Calculated properties

Crystal	Space group	Case	Functional	Remark	Highest zone-center phonon frequency [cm-1]
hexagonal DyZnAl	P6̄2m, #189	-	SevenNet-l3i5 (machine-learned potential)	without LO-TO splitting	221
tetragonal UIr₂Ge₂	I4/mmm, #139	+3% (001) biaxial strain	CHGNet 0.3.0 (machine-learned potential)	not the ground state; without LO-TO splitting	239
cubic ordered Hf₀.₅Ti₀.₅Cl₃	Fm3̄m, #225	-	SevenNet-l3i5 (machine-learned potential)	without LO-TO splitting	371
tetragonal CaYFe₂O₅	P4/mmm, #123	-	PET-OMat-S (machine-learned potential)	without LO-TO splitting	585
tetragonal BaPtSi₃	I4mm, #107	-3% (001) biaxial strain	DFT-PBEsol	without LO-TO splitting	356
tetragonal Hf₈CoPd₃	P4/mmm, #123	-	MACE-MPA-0 (machine-learned potential)	without LO-TO splitting	168
tetragonal Ta₈Ru₃Cu₅	P4mm, #99	-	MACE-MPA-0 (machine-learned potential)	without LO-TO splitting	191
monoclinic C₃₂H₁₆O₆	P2₁/c, #14	at 3 GPa	PET-OMAD-S+D3(BJ) (machine-learned potential)	without LO-TO splitting	3149
tetragonal Ca₂Sr₂SiGe	P4̄m2, #115	-	PET-MAD-S 1.6 (machine-learned potential)	without LO-TO splitting	215
tetragonal TaMnGa	I4mm, #107	-	MACE-MPA-0 (machine-learned potential)	doubtful: it relaxed to a cell whose proportions differ from the given one's by over 8%; without LO-TO splitting	180
orthorhombic Ir₃Pd	Pmmn, #59	-	DFT-PBEsol	without LO-TO splitting	221
rhombohedral ordered In₀.₅Al₀.₅Sb	R3m, #160	-2% (0001) biaxial strain	DFT-PBEsol	without LO-TO splitting	312
tetragonal MnMoS₄Cl	P4/nmm, #129	-	r2SCAN+rVV10	without LO-TO splitting	465
orthorhombic InGa₃Al₂N₆	C222, #21	-1% (001) biaxial strain	DFT-r2SCAN	without LO-TO splitting	735
trigonal V₂C (vanadium hemicarbide)	P3̄m1, #164	same cell size and shape as Ta₂C	AM05	without LO-TO splitting	617
rhombohedral Pd₃InSn₂Sb₆	R3̄, #148	-	MACE-MPA-0 (machine-learned potential)	without LO-TO splitting	179
monoclinic C₂H₄Sb₄	Cc, #9	-	PET-MAD-S 1.6+D3(BJ) (machine-learned potential)	without LO-TO splitting	3051
hexagonal PuFe₃B₂	P6/mmm, #191	-	MACE-MPA-0 (machine-learned potential)	without LO-TO splitting	669
tetragonal Zr₄CN	I4̄m2, #119	-	MACE-MPA-0 (machine-learned potential)	without LO-TO splitting	468
orthorhombic Hf₃Sc₂In₃	Immm, #71	-	MACE-MPA-0 (machine-learned potential)	without LO-TO splitting	211
monoclinic TaOBr₂I	C2/m, #12	-	MACE-MPA-0+D3(BJ) (machine-learned potential)	without LO-TO splitting	353
tetragonal CoPt₂Pd	P4/mmm, #123	-	EAM (force field)	without LO-TO splitting	242
monoclinic Nb₂NiSb	P2₁/m, #11	-	DFT-PBEsol	without LO-TO splitting	274
orthorhombic SbFeO₃	Pnma, #62	-	PET-OMat-S (machine-learned potential)	not the ground state; without LO-TO splitting	534